Computed values

the reaction Ru(MeCp)2* + H* → Ru(MeCp)* + MeCpH* on Ru(0001) (MeCpH: 1-methylcyclopentadiene) was studied in harmonic transition-state theory on r²SCAN+rVV10//rev-vdW-DF2 (remark: the same calculation in rev-vdW-DF2 missed its lab check on barriers; the path may rise further; only an estimate, as no saddle converged), where its log10 of the forward rate constant in s⁻¹ (200 °C, per site at unit coverages) equals -1.5, its log10 of the forward rate constant in s⁻¹ (300 °C, per site at unit coverages) equals 1.1, its log10 of the forward rate constant in s⁻¹ (400 °C, per site at unit coverages) equals 2.9 and its log10 of the backward rate constant in s⁻¹ (300 °C, per site at unit coverages) equals -12.9.
Within harmonic transition-state theory on optB88-vdW//rev-vdW-DF2, the reaction chain-C6* → 2 CCC* on Si-terminated IrSi(011) (axes b < a < c) (chain-C6: a chain of bare carbon atoms) (remark: the same calculation in rev-vdW-DF2 missed its lab check on barriers) is found to have a log10 of the forward rate constant in s⁻¹ (200 °C) of -3.0, a log10 of the forward rate constant in s⁻¹ (300 °C) of -0.3, a log10 of the forward rate constant in s⁻¹ (400 °C) of 1.6 and a log10 of the backward rate constant in s⁻¹ (300 °C, per site at unit coverages) of 8.6.
H transfer from adsorbed Mo(N(CH3)2)4 to the surface to form Mo(CH3NCH2)(N(CH3)2)3* + H* on Mo(110) already covered with 9.1 C atoms/nm² (lateral cell area: 1.75 nm²) was studied in harmonic transition-state theory on optB88-vdW//rev-vdW-DF2 (remark: the same calculation in rev-vdW-DF2 missed its lab check on clean surfaces' barriers; the surface itself rearranges; the layer rearranges into a lower form than its reference; it may split as it lands; the layer has a lower arrangement that the search missed; counts from the reactant's rearranged layer; may include a further rebuilding of the surface), where its log10 of the forward rate constant in s⁻¹ (200 °C) equals 4.4, its log10 of the forward rate constant in s⁻¹ (300 °C) equals 5.9 and its log10 of the forward rate constant in s⁻¹ (400 °C) equals 6.9.
Within harmonic transition-state theory on rev-vdW-DF2, the reaction CCF2* → CCF* + F* on Ir(111) (remark: this method missed its lab check on barriers) is found to have a log10 of the forward rate constant in s⁻¹ (200 °C) of 3.7, a log10 of the forward rate constant in s⁻¹ (300 °C) of 5.3, a log10 of the forward rate constant in s⁻¹ (400 °C) of 6.4 and a log10 of the backward rate constant in s⁻¹ (300 °C, per site at unit coverages) of 10.6.
the reaction BHN(C(CH3)(NCH3))(CH3)* → BN(C(CH3)(NCH3))(CH3)* + H* on Rh(111) was studied in harmonic transition-state theory on r²SCAN+rVV10//rev-vdW-DF2 (remark: the same calculation in rev-vdW-DF2 missed its lab check on barriers; the slab's lower magnetic state isn't used), where its log10 of the forward rate constant in s⁻¹ (200 °C) equals 12.8, its log10 of the forward rate constant in s⁻¹ (300 °C) equals 13.0, its log10 of the forward rate constant in s⁻¹ (400 °C) equals 13.1 and its log10 of the backward rate constant in s⁻¹ (300 °C, per site at unit coverages) equals 7.9.
Within harmonic transition-state theory on optB88-vdW//rev-vdW-DF2, cyclo[C(CH2CH3)(SiI2)CHCHCHCH]* to cyclo[C(CH2CH3)(SiI)CHCHCHCH]* + I* over Ru/Si-terminated CsCl-type RuSi(110) (remark: the same calculation in rev-vdW-DF2 missed its lab check on barriers) is found to have a log10 of the forward rate constant in s⁻¹ (200 °C) of 7.2, a log10 of the forward rate constant in s⁻¹ (300 °C) of 7.8, a log10 of the forward rate constant in s⁻¹ (400 °C) of 8.3 and a log10 of the backward rate constant in s⁻¹ (300 °C, per site at unit coverages) of 8.4.
the reaction Ti(N(CH3)2)2(NH)Cl* → Ti(N(CH3)2)2(HCl)N* on N/Ti-terminated TiN(100) was studied in harmonic transition-state theory on optB88-vdW//rev-vdW-DF2 (remark: the same calculation in rev-vdW-DF2 missed its lab check on barriers; probably too high; no saddle, and the path may rise further), where its log10 of the forward rate constant in s⁻¹ (200 °C) equals -38.1, its log10 of the forward rate constant in s⁻¹ (300 °C) equals -28.7 and its log10 of the forward rate constant in s⁻¹ (400 °C) equals -22.0.
bond scission in CH3C* to give CH3* and a carbon adatom on the Al-terminated (110) facet of γ-TiAl was studied in harmonic transition-state theory on rev-vdW-DF2 (remark: this method missed its lab check on barriers), where its log10 of the forward rate constant in s⁻¹ (200 °C) equals -1.2, its log10 of the forward rate constant in s⁻¹ (300 °C) equals 1.3 and its log10 of the forward rate constant in s⁻¹ (400 °C) equals 3.0.
Within harmonic transition-state theory on r²SCAN+rVV10//rev-vdW-DF2, SiF2I(a) → SiF2(a) + I(a) on the Si-terminated (112) face of the tetragonal polymorph of WSi2 (remark: the same calculation in rev-vdW-DF2 missed its lab check on barriers; the saddle has no imaginary mode on a rigid slab; the surface itself rearranges) is found to have a log10 of the forward rate constant in s⁻¹ (200 °C) of 12.1, a log10 of the forward rate constant in s⁻¹ (300 °C) of 12.1, a log10 of the forward rate constant in s⁻¹ (400 °C) of 12.1 and a log10 of the backward rate constant in s⁻¹ (300 °C, per site at unit coverages) of 8.0.
Within harmonic transition-state theory on r²SCAN+rVV10//rev-vdW-DF2, CH2CCH(a) → CHCCH(a) + H(a) on the Si-terminated (111) face of CoSi2 (remark: the same calculation in rev-vdW-DF2 missed its lab check on barriers) is found to have a log10 of the forward rate constant in s⁻¹ (200 °C) of 0.5, a log10 of the forward rate constant in s⁻¹ (300 °C) of 2.7, a log10 of the forward rate constant in s⁻¹ (400 °C) of 4.3 and a log10 of the backward rate constant in s⁻¹ (300 °C, per site at unit coverages) of 3.0.
AlCl2(a) → AlCl(a) + Cl(a) on the Al-terminated (100) face of RuAl was studied in harmonic transition-state theory on rev-vdW-DF2 (remark: this method missed its lab check on barriers), where its log10 of the forward rate constant in s⁻¹ (200 °C) equals 9.3, its log10 of the forward rate constant in s⁻¹ (300 °C) equals 9.9, its log10 of the forward rate constant in s⁻¹ (400 °C) equals 10.3 and its log10 of the backward rate constant in s⁻¹ (300 °C, per site at unit coverages) equals 10.1.
the reaction (CH3)2NNH2* + O* → CH3N(CH2)NH2* + OH* on the W(110) surface was studied in harmonic transition-state theory on rev-vdW-DF2 (remark: this method missed its lab check on barriers), where its log10 of the forward rate constant in s⁻¹ (200 °C, per site at unit coverages) equals -1.2, its log10 of the forward rate constant in s⁻¹ (300 °C, per site at unit coverages) equals 1.2, its log10 of the forward rate constant in s⁻¹ (400 °C, per site at unit coverages) equals 2.8 and its log10 of the backward rate constant in s⁻¹ (300 °C, per site at unit coverages) equals 4.8.